An O atom (bonded to Ga and As of the surface; accepting an H bond from O) of reacted H2O2 (split into H2O (on Ga) and O (on As and Ga)) on bare GaAs(110) (coverage 0.74 per nm²) was studied in r²SCAN+rVV10 (remark: other products may be lower), where its O–Ga bond length to the surface equals 1.82 Å, its O–As bond length to the surface equals 1.87 Å, its H···A distance as acceptor A in O–H···A equals 1.66 Å and its height along the surface normal, measured from the adsorbate-free slab's topmost heavy atom equals 0.5 Å.